Calculated properties

At the HSE06 level, Y2LuO4Br (space group Cmcm, #63) shows a calculated smallest valence-to-conduction band separation at the same k-point of 5.93 eV, a mass per unit volume of 6.11 g/cm3 and a formation energy ΔEcp relative to the most competing phases of 7 meV/atom.
According to rev-vdW-DF2, RbOH·H2O (space group Cmc2_1, #36) has a ΔEf of -1.27 eV per atom. Experimentally, RbOH(H2O) (phase not stated) has a formation enthalpy of -177.8 kcal/mol (298 K).
At the r²SCAN+rVV10 level, VMnO4 (space group I4_1md, #109) shows a magnetization M of 0.67 Bohr magnetons per atom.
At the r2SCAN level, Pb3MnZr5 (space group P6_3/mcm, #193) shows a magnetization M of 0.00 Bohr magnetons per atom.
At the r²SCAN+D4 level, C2NS2 (space group P2/c, #13) shows a mass per unit volume of 1.97 g/cm3 and a formation energy ΔEcp relative to the most competing phases of 306 meV/atom.
At the HSE06+D3 level, (PH3F)(BF4) (space group R3) shows a calculated smallest valence-to-conduction band separation at the same k-point of 8.80 eV and a mass per unit volume of 2.05 g/cm3.
At the r2SCAN level, ordered Cs0.5Na0.5Sn (space group Pbca, #61) shows a cell volume per atom of 40.0 Å³ per atom.
At the r2SCAN level, Mn2CuNTe (space group P4/mmm, #123) shows a ΔEf of -0.22 eV per atom.